Formula	Space group	Case	Method	Remark	Surface energy σ [J/m^2]
lutetium oxide fluoride (LuOF)	R$\bar{3}$m, no. 166	(0001) face, 6.2 Å thick film	LDA (VWN)	doubtful: it includes the strain energy of another functional's geometry	1.39
PbSnSeTe	R3m	(11-20) surface, 8.8 Å film	PET-MAD-S 1.6 (machine-learned potential)	-	0.23
tetragonal hafnium(IV) oxide(100)	-	5.4 Å thick film	RPBE	doubtful: it includes the strain energy of another functional's geometry	1.51
Al3NPAs	Imm2	(010) surface, 5.5 Å film	GGA-PBEsol	-	0.99